First-principles data

gas-phase dissociation SiCl3(NEtMe)⁺ → SiCl3⁺ + NEtMe / ωB97M-V//ωB97X-D3(BJ) (remark: not checked against measurements) / energy of dissociation at 0 K 3.50 eV
RuO2Cl2⁻(g) → RuO2Cl(g) + Cl⁻(g) / ωB97M-V//ωB97X-D3(BJ) (remark: not checked against measurements) / energy of dissociation at 0 K 2.34 eV
gas-phase fragmentation of the FeI(CO)4⁻ anion to FeI(CO)3⁻ and neutral CO / ωB97M-V//ωB97X-D3(BJ) (remark: not checked against measurements; the double hybrid and the other functionals disagree; a ground state's spin is unsure) / energy of dissociation at 0 K 0.76 eV
unimolecular decomposition GeF4⁻ → F + GeF3⁻ in vacuum / ωB97M-V//ωB97X-D3(BJ) (remark: not checked against measurements) / energy of dissociation at 0 K 2.89 eV
gas-phase fragmentation of the HfCl(NH3)⁻ anion to HfCl⁻ and neutral NH3 / ωB97M-V//ωB97X-D3(BJ) (remark: not checked against measurements; a ground state's spin is unsure; more diffuse functions might bind the anion more) / energy of dissociation at 0 K 0.84 eV
unimolecular decomposition NbO2Br⁻ → O + NbOBr⁻ in vacuum / ωB97M-V//ωB97X-D3(BJ) (remark: not checked against measurements) / energy of dissociation at 0 K 7.37 eV
the gas-phase dissociation WF6⁺ → WF5 + F⁺ / ωB97M-V//ωB97X-D3(BJ) (remark: not checked against measurements) / energy of dissociation at 0 K 8.55 eV
the gas-phase dissociation HfCl(NH2)⁻ → HfCl⁻ + NH2 / ωB97M-V//ωB97X-D3(BJ) (remark: not checked against measurements) / energy of dissociation at 0 K 4.86 eV
the gas-phase dissociation SnH2(NH3)⁻ (in loosely held pieces) → SnH2⁻ + NH3 / ωB97M-V//ωB97X-D3(BJ) (remark: not checked against measurements) / energy of dissociation at 0 K 0.22 eV
gas-phase dissociation Ti(iPr)(OMe)3⁻ → Ti(OMe)3 + iPr⁻ / ωB97M-V//ωB97X-D3(BJ) (remark: not checked against measurements) / energy of dissociation at 0 K 2.73 eV
SiFCl⁻(g) → SiF(g) + Cl⁻(g) / ωB97M-V//ωB97X-D3(BJ) (remark: not checked against measurements) / energy of dissociation at 0 K 1.82 eV
gas-phase dissociation TiCpBr2⁺ → TiCpBr⁺ + Br / ωB97M-V//ωB97X-D3(BJ) (remark: not checked against measurements) / energy of dissociation at 0 K 2.59 eV
removal of one neutral bromine atom from RuClBr⁺ in vacuum to leave RuCl⁺ / ωB97M-V//ωB97X-D3(BJ) (remark: not checked against measurements) / energy of dissociation at 0 K 1.89 eV
the gas-phase dissociation BEt2Cl⁺ → BEt2 + Cl⁺ / ωB97M-V//ωB97X-D3(BJ) (remark: not checked against measurements) / energy of dissociation at 0 K 8.76 eV
gas-phase dissociation IrCp(C2H4)(CO)⁺ → Ir(C2H4)(CO)⁺ + Cp / ωB97M-V//ωB97X-D3(BJ) (remark: not checked against measurements) / energy of dissociation at 0 K 4.68 eV
the gas-phase dissociation W(CO)2(NH3)⁺ → W(CO)(NH3) + CO⁺ / ωB97M-V//ωB97X-D3(BJ) (remark: not checked against measurements) / energy of dissociation at 0 K 9.85 eV